Calculated properties

According to PBEsol, Mn5Si3 (P63/mcm, hexagonal) has a Wulff-averaged surface energy of 2.40 J m⁻², a Wulff shape flatness of 1.16, an elongation of the Wulff polyhedron of 1 and a formation energy of a 5 nm nanoparticle of -0.160 eV/atom. At the r2SCAN+rVV10 level, Th2Mn12P7 (P-6, hexagonal) shows a site magnetic moment (max.) of 3.74 μ_B, a magnetization of 0.00 T, a modulus of the electron spin polarization P(EF) of 0.00 % and an energy change from FM to the most stable non-FM ordering of -114 meV per magnetic atom. According to r2SCAN, the (-211) surface plane of Pt2Cu13 (P-1, triclinic) has a surface energy of 1.56 J m⁻². At the derived from HSE06, and from the study of self-trapping (r2SCAN, with the carrier's self-interaction removed), with any spin-orbit correction level, Ba2InTaO6 (Fm-3m) shows a calculated bandgap with any SOC correction, minus the depth of the hole polaron level of 4.44 eV. According to r2SCAN, Ti2Mn3Si (P63/mmc) has a bulk modulus K of 107 GPa. According to r2SCAN, Mg2GeN2 (P42/mbc, tetragonal) has a crystallographic density Dx of 4.19 g/cm^3, a formation energy with respect to competing phases of 125 meV/atom, a cohesive energy (E_coh) of 4.01 eV/atom and an electronic density of states at the Fermi level N(EF) of 0.03 per eV per atom. At the r2SCAN level, the (100) surface of CaPd3Sn2 (C2/m) shows a surface energy of 0.90 J m⁻². According to r2SCAN, Ag4Cu8WP3S16 (Cm) has a crystallographic density Dx of 4.78 g/cm^3, a formation energy with respect to competing phases of 42 meV/atom and a cohesive energy (E_coh) of 3.70 eV/atom. According to LDA, Y2Mo3Si4 (P21/c, monoclinic) has a bulk modulus K of 176 GPa. At the r2SCAN+rVV10 level, defect chalcopyrite cadmium gallium selenide (I-4, tetragonal) shows an E_form of -0.73 eV/atom. According to r2SCAN, Al2Si2O7 (C2/c, monoclinic) has a V/N of 10.5 Å³ per atom. According to RPBE, the (114) surface plane of ZrAl3-type MnPd3 (remark: on (114), next to Mn and Pd) has a dissociation barrier of adsorbed O2 (RPBE) of 0.301 eV and a RPBE energy of O2 fragments coadsorbed on neighboring sites of -2.30 eV. According to r2SCAN, ditungsten carbide (W2C) (Pbcn, orthorhombic) has a crystallographic density Dx of 16.89 g/cm^3, a formation energy with respect to competing phases of 110 meV/atom, a cohesive energy (E_coh) of 7.86 eV/atom and an electronic density of states at the Fermi level N(EF) of 0.45 per eV per atom. When W2C (hexagonal (L'3), P63/mmc) is measured, the density is 17.34 g/cm³ (X-ray density). When W2C (hexagonal) is measured, the cohesive energy is 8.44 eV per atom (atomization energy from thermochemical data at 298 K). According to RPBE, CuGa (Pnma, orthorhombic) (remark: on (100)) has a double-layer capacitance (RPBE) of 16.5 μF/cm² and a DFT-RPBE potential of zero charge (pzc) of -0.55 V. According to r2SCAN+U, LaSm3Fe4O12 (Pm, monoclinic) has a V/N of 11.8 Å³ per atom. At the r2SCAN level, Mn3Al2Ge (C2/m, monoclinic) shows a site magnetic moment (max.) of 3.23 μ_B, a magnetization of 0.00 T, a modulus of the electron spin polarization P(EF) of 0.00 % and an energy change from FM to the most stable non-FM ordering of -76 meV per magnetic atom.